- Ca3Mg2Cu2P4 (#164), lithium at an interstitial site: the study of a defect (r2SCAN, against HSE06's band edges) formation energy of the defect with the Fermi level at mid-gap, under growth conditions that favour it 1.17 eV, ΔEf of the interstitial (EF at mid-gap, μ of the pure element) 0.56 eV
- NaB3 (P4/mbm), Sn on B's site: the study of a defect (r2SCAN, against HSE06's band edges) formation energy of the defect with the Fermi level at mid-gap, under growth conditions that favour it 5.11 eV, E_form (lowest-energy defect site, midgap EF, growth conditions favouring the defect) 5.11 eV
- SiB3 (Imma), As on Si's site: the study of a defect (r2SCAN, against HSE06's band edges) formation energy of the defect with the Fermi level at mid-gap, under growth conditions that favour it 0.74 eV
- calcite-type MgCO3, hydrogen at an interstitial site: the study of a defect (r2SCAN+rVV10, against HSE06's band edges) formation energy of the defect with the Fermi level at mid-gap, under growth conditions that favour it 2.17 eV
- SnGeTe2 (Pm), As on Te's site: the study of a defect (r2SCAN+rVV10, against HSE06's band edges) formation energy of the defect with the Fermi level at mid-gap, under growth conditions that favour it 0.10 eV, E_form (lowest-energy defect site, midgap EF, growth conditions favouring the defect) 0.10 eV
- chalcopyrite CdGeAs2 (#122), lithium at an interstitial site: the study of a defect (r2SCAN, against HSE06's band edges) formation energy of the defect with the Fermi level at mid-gap, under growth conditions that favour it 0.41 eV, ΔEf of the interstitial (EF at mid-gap, μ of the pure element) -0.88 eV
- MgTa2N4 (Cmcm), interstitial Cu: the study of a defect (r2SCAN, against HSE06's band edges) formation energy of the defect with the Fermi level at mid-gap, under growth conditions that favour it 1.66 eV, ΔEf of the interstitial (EF at mid-gap, μ of the pure element) 1.66 eV
- ReTe2 (#2), cobalt at an interstitial site: the study of a defect (r2SCAN+rVV10, against HSE06's band edges) formation energy of the defect with the Fermi level at mid-gap, under growth conditions that favour it 1.69 eV, ΔEf of the interstitial (EF at mid-gap, μ of the pure element) 1.61 eV
- ordered GeSe0.25S0.75 (#2), arsenic incorporated on the sulfur sublattice: the study of a defect (r2SCAN+rVV10, against HSE06's band edges) formation energy of the defect with the Fermi level at mid-gap, under growth conditions that favour it 0.52 eV
- Cd3Se2S (#9), nitrogen at an interstitial site: the study of a defect (r2SCAN+rVV10, against HSE06's band edges) formation energy of the defect with the Fermi level at mid-gap, under growth conditions that favour it 4.08 eV, ΔEf of the interstitial (EF at mid-gap, μ of the pure element) 3.05 eV
- Cd3Te2S (#156), gallium incorporated on the cadmium sublattice: the study of a defect (r2SCAN+rVV10, against HSE06's band edges) formation energy of the defect with the Fermi level at mid-gap, under growth conditions that favour it -0.16 eV, E_form (lowest-energy defect site, midgap EF, growth conditions favouring the defect) -0.16 eV
- Zn2Sn2SbP3 (C2), interstitial F: the study of a defect (r2SCAN+rVV10, against HSE06's band edges) formation energy of the defect with the Fermi level at mid-gap, under growth conditions that favour it 1.00 eV, ΔEf of the interstitial (EF at mid-gap, μ of the pure element) -2.77 eV
- ordered Mg0.2Hg0.8S (#119), zinc at an interstitial site: the study of a defect (r2SCAN+rVV10, against HSE06's band edges) formation energy of the defect with the Fermi level at mid-gap, under growth conditions that favour it 0.42 eV, ΔEf of the interstitial (EF at mid-gap, μ of the pure element) -1.04 eV
- BeZnSi2As4 (I-4), N on As's site: the study of a defect (r2SCAN, against HSE06's band edges) formation energy of the defect with the Fermi level at mid-gap, under growth conditions that favour it 2.49 eV, E_form (lowest-energy defect site, midgap EF, growth conditions favouring the defect) 2.49 eV
- Bi2Se3 (#12), carbon at an interstitial site: the study of a defect (r2SCAN+rVV10, against HSE06's band edges) formation energy of the defect with the Fermi level at mid-gap, under growth conditions that favour it 3.45 eV, ΔEf of the interstitial (EF at mid-gap, μ of the pure element) 3.45 eV
- BaGe2O5 (#64), sulfur at an interstitial site: the study of a defect (r2SCAN, against HSE06's band edges) formation energy of the defect with the Fermi level at mid-gap, under growth conditions that favour it 3.64 eV, ΔEf of the interstitial (EF at mid-gap, μ of the pure element) 3.07 eV